First-principles data

When a SnIn6Au2(10-10) slab (P-3m1) (film thickness 16.1 Å) is calculated with PBEsol (remark: doubtful), the mean density of states in a window of roughly ±0.2 eV centred on EF is 0.340 states/eV per atom.

When a (110) film of FeCo (about 8 Å thick, with manganese in place of the outermost iron) is calculated with WC, the mean density of states in a window of roughly ±0.2 eV centred on EF is 0.810 states/eV per atom, the degree of spin polarisation around EF is -6.23 % and the largest local magnetic moment (spin contribution) is 3.182 μ_B.

We ran r2SCAN on a SnPd2Ca(100) slab (Pna21) (film thickness 7.5 Å) and found that its mean density of states in a window of roughly ±0.2 eV centred on EF is 0.527 states/eV per atom.

We ran WC on LaYGeSe (R3m) and found that its mean density of states in a window of roughly ±0.2 eV centred on EF is 0.272 states/eV per atom and its average Fermi velocity is 3.600 10⁵ m/s.

We ran r2SCAN on a (100) film of InPd2Y2 (about 8 Å thick, with germanium in place of the outermost palladium) and found that its mean density of states in a window of roughly ±0.2 eV centred on EF is 0.538 states/eV per atom.

We ran MGGAC on MoLuRa2O6 (Fm-3m) and found that its mean density of states in a window of roughly ±0.2 eV centred on EF is 0.413 states/eV per atom.

We ran AM05 on the (11-20) surface of Sc2MnRh3 (P-3m1) (8.8 Å film) and found that its mean density of states in a window of roughly ±0.2 eV centred on EF is 0.614 states/eV per atom, its degree of spin polarisation around EF is -10.46 % and its largest local magnetic moment (spin contribution) is 4.050 μ_B.

When MnWTa2 (Pmma) is calculated with r2SCAN, the mean density of states in a window of roughly ±0.2 eV centred on EF is 0.531 states/eV per atom.

When a (010) film of Ca6Pd5Ag (about 15 Å thick ({110} on the underlying cubic axes)) is calculated with MS-PBEl (remark: doubtful), the mean density of states in a window of roughly ±0.2 eV centred on EF is 0.321 states/eV per atom.

When an Ag2RuSc3(110) slab (P4/mmm) (film thickness 6.9 Å) is calculated with HSE06, the mean density of states in a window of roughly ±0.2 eV centred on EF is 0.626 states/eV per atom.

We ran r2SCAN on the (001) surface of V2W5 (C2/m) (6.9 Å film) and found that its mean density of states in a window of roughly ±0.2 eV centred on EF is 0.916 states/eV per atom.

When Sc4TiIr5 (P4/mmm) is calculated with r²SCAN+SOC (remark: doubtful), the mean density of states in a window of roughly ±0.2 eV centred on EF is 0.422 states/eV per atom.